MgCu2Se2, film, in (11-20) orientation,, about 8 Å thick (on the ordered crystal's own axes), with S for the outermost Se
functional: DFT (PBEsol)
ionization potential (IP): 4.85 eV

BaScAuS3(1 1 0) [Cmcm, no. 63], 11.3 Å film
functional: DFT (PBEsol)
ionization potential (IP): 5.09 eV

Y2AuP2O(1 1 0) [C2/m, no. 12], 3.8 Å film
functional: DFT (r2SCAN)
ionization potential (IP): 5.45 eV

LiPF6 [Fm-3m], (001) surface, 14.6 Å film
functional: EV93
ionization potential (IP): 9.31 eV